Computed values

formula & symmetry & case & functional & remark & result \\
\hline
Zr4C2SbP & P-6m2 & - & DFT-r2SCAN & - & basal-plane resistivity due to electron-phonon scattering at room temperature 65.75 μΩ cm; phonon-limited resistivity along the c axis at room temperature 585.4 μΩ cm; electron-phonon coupling parameter 0.914; electron mean free path (EMFP) at room temperature 2.460 nm \\
Sc-Pt-Cu-Al compound Sc2PtCuAl4 & Amm2 & - & DFT (LDA) & - & D(E) averaged from about 0.2 eV below to about 0.2 eV above E_F 0.311 states/eV per atom \\
ordered Hg0.5Zn0.5SnS2 & C2/m & - & DFT-HSE06 & - & calculated energy gap 1.10 eV \\
Cd3Zn3S2Te4 & Cm & under biaxial strain of +1.5% in the (001) plane, other dimensions fixed & DFT-r2SCAN & - & calculated energy gap 0.58 eV \\
Sr2Fe2OSe2F2 & I4/mmm & at p = 12 GPa & DFT-r2SCAN & - & cell parameter a 3.989 angstrom; c 17.14 angstrom; ρ_calc 6.076 g/cc; ⟨d_NN⟩ 2.316 angstrom \\
ordered Mg0.5Hg0.5PbAs1.5P0.5 & P1 & - & DFT-r2SCAN & without LO-TO splitting & ω_max(Γ) 335 cm^-1 \\
Ta-Ir-Rh-Zn compound TaIrRhZn & I-4m2 & +1.5% uniaxial deformation along [001], cell otherwise fixed & PET-OMat-S (machine-learned potential) & without LO-TO splitting & ω_max(Γ) 187 cm^-1 \\
Ru-Co-Ni-Al compound RuCoNiAl3 & P4mm & biaxial ε_∥ = -1%, (110) plane & DFT-r2SCAN & without LO-TO splitting & ω_max(Γ) 420 cm^-1 \\
Ca-Au-In compound CaAu2In & I4/mmm & - & DFT-r2SCAN & - & D(E) averaged from about 0.4 eV below to about 0.4 eV above E_F 0.352 states/eV per atom; frequency of the highest optical mode at Γ in the computed cell 201.9 cm^-1 \\
L12 CrPd3 & - & - & DFT-HSE06 & not the ground state & D(E) averaged from about 0.2 eV below to about 0.2 eV above E_F 0.913 states/eV per atom; spin polarization near E_F 69.87 %; maximum spin magnetic moment on a single atom 3.812 μ_B \\
nickel germanide (NiGe2) & Pnnm & - & PBEsol+DMFT & - & calculated energy gap 0.00 eV \\
NiGe & P6/mmm & - & optPBE-vdW & - & D(E) averaged from about 0.2 eV below to about 0.2 eV above E_F 0.706 states/eV per atom; energy relative to the Pnma phase 104.1 meV/atom \\